Computed values

Task: estimate the r2SCAN-D4/SMD//B3LYP-D4 result for the aqueous cleavage of the Ge-O bond of GeH2(GeH3)-OH (a cluster model of germanium) by HF with H3O⁺ (reactants plus 3 explicit H2O, preformed etchant complex conc. 1 M, associative mechanism) (remark: this method missed its lab check).
Answer: complexation free energy at 25 °C (reactant complex minus separated reactants) 14.5 kJ mol⁻¹, relative Gibbs energy of the intermediate adduct (25 °C, separated reactants taken as zero) 10.9 kJ mol⁻¹ and ΔG_PC relative to isolated reactants (T = 25 °C) 3.1 kJ mol⁻¹

Q: What does PBE0-D3(BJ)/SMD//B3LYP-D4 give for the aqueous cleavage of the Si-O bond of SiF2-O in the ring SiF2O(SiH2O)4 (a cluster model of SiO2) by HF (plus 3 explicit H2O, etchant conc. 1 M, proceeding associatively) (remark: this method missed its lab check)?
A: The complexation free energy at 25 °C (reactant complex minus separated reactants) is 26.9 kJ mol⁻¹, the relative Gibbs energy of TS1 (Si-F bond forming and H transfer, 25 °C, separated reactants taken as zero) is 41.1 kJ mol⁻¹, the relative Gibbs energy of the intermediate adduct (25 °C, separated reactants taken as zero) is 20.0 kJ mol⁻¹, the ΔG(TS2, Si–O cleavage + H transfer) vs. separated reactants at 25 °C is 48.8 kJ mol⁻¹ and the ΔG_PC relative to isolated reactants (T = 25 °C) is 27.8 kJ mol⁻¹.